First-principles data

## Si, iridium in an interstitial position (Ir_i), charge 0, spin 1/2, about Cs symmetry, nucleus: Si with 1 Ir at 2.33 Å and 4 Si at 2.33 to 2.60 Å, with the most spin
PBEsol on HSE06 geometries results
net spin within the atom's Voronoi cell: 0.130 electrons